At the GGA-PBEsol level, GeSiO₄ [P2₁/c] shows a conduction-band effective mass of 0.36 m_e.